{"formula": "Ag4Ba3As4", "sg": "Immm, no. 71", "xc": "r2SCAN", "volume [Å³/atom]": 25}